* α-NaAlO2: PBE0@PBE computed maximum gap around the Fermi energy 7.181 eV, computed HOMO-LUMO energy gap ΔEHL 7.181 eV
* Ni2GaBi(100) slab (Pmn21, no. 31), 4.0-Å-thick slab: DFT-LDA work function φ 4.59 eV
* TaGeSi(0001) slab (P3212, no. 153), 11.2-Å-thick slab: r2SCAN meta-GGA work function φ 4.32 eV
* InSe(010) slab (Pnnm, no. 58), 16.6-Å-thick slab: MACE-MPA-0+D3(BJ) (machine-learned potential) E_surf 0.64 J/m2